DFT results

monoclinic TaLi₅O₅ (space group C2/m) | a search for hops corrected in HSE06 (with a learned potential, which alone relaxed some or all structures) (remark: here with no correction for the supercell's size) | E_m(V_O) along the lowest-barrier path (HSE06) 1.02 eV
LaCuO3 (space group R-3c), ion: O, by: vacancy, directions: 1 | a search for hops corrected in HSE06 (with a learned potential, which alone relaxed some or all structures) | E_m(V_O) along the lowest-barrier path (HSE06) 0.68 eV
monoclinic WZnLi₄O₆ (space group C2/m), ion: O, by: vacancy, directions: 1 | HSE06 (on a learned potential's structures, which DFT didn't relax again where its forces were small, with any size correction from that potential's own relaxations, and in HSE06's lattice) (remark: here with no correction for the supercell's size) | E_m(V_O) along the lowest-barrier path (HSE06) 2.23 eV
rock-salt CoO (space group Fm3̄m), ion: O, by: vacancy, directions: 1 | HSE06 (on a learned potential's structures, which DFT didn't relax again where its forces were small, with any size correction from that potential's own relaxations, and in HSE06's lattice) (remark: here with no correction for the supercell's size) | E_m(V_O) along the lowest-barrier path (HSE06) 1.63 eV
orthorhombic Cu₁₇Ca₇O₂₄ (space group Pmm2) | a search for hops corrected in HSE06 (with a learned potential, which alone relaxed some or all structures) | E_m(V_O) along the lowest-barrier path (HSE06) 1.02 eV
Mg3TeO6 (space group Ia-3), ion: O, by: vacancy, directions: 1 | a search for hops corrected in HSE06 (with a learned potential, which alone relaxed some or all structures) (remark: here with no correction for the supercell's size) | E_m(V_O) along the lowest-barrier path (HSE06) 1.72 eV